Simulation summary

formula, symmetry, functional, result, measured
NiHfS3 (nickel hafnium sulfide), R-3m, r²SCAN+rVV10, density ρ 5.61 g/cm^3; energy relative to competing phases 47 meV per atom; cohesive energy per atom 5.40 eV per atom; density of states at the Fermi level 0.34 per eV per atom, -
MgMn4Ge3 (magnesium manganese germanide), Cmmm, r²SCAN, density ρ 5.78 g/cm^3; energy relative to competing phases 105 meV per atom; cohesive energy per atom 3.41 eV per atom; density of states at the Fermi level 0.26 per eV per atom, -
spinel V2FeO4, -, r²SCAN+U+rVV10, density ρ 4.87 g/cm^3; energy relative to competing phases -26 meV per atom, "density 4.89 g/cm³ (spinel, X-ray density)"
SrLa2NiTe5 (strontium lanthanum nickel telluride), P21/m, r²SCAN, density ρ 6.49 g/cm^3; energy relative to competing phases 127 meV per atom; cohesive energy per atom 4.27 eV per atom; density of states at the Fermi level 0.18 per eV per atom, -
NiAlSb, P-3m1, r²SCAN+rVV10, density ρ 6.21 g/cm^3; energy relative to competing phases 38 meV per atom; cohesive energy per atom 4.22 eV per atom; density of states at the Fermi level 0.29 per eV per atom, -
intermetallic Ni9Sn, P4/mmm, r²SCAN, density ρ 9.46 g/cm^3; energy relative to competing phases 32 meV per atom; cohesive energy per atom 4.54 eV per atom; density of states at the Fermi level 1.06 per eV per atom, -
Cu2Zn3O4, Pmc21, r²SCAN, density ρ 5.96 g/cm^3; energy relative to competing phases 106 meV per atom; cohesive energy per atom 3.78 eV per atom; density of states at the Fermi level 0.01 per eV per atom, -
CrMoF7 (chromium molybdenum fluoride), Cmcm, r²SCAN+U+rVV10, density ρ 3.57 g/cm^3; energy relative to competing phases 146 meV per atom, -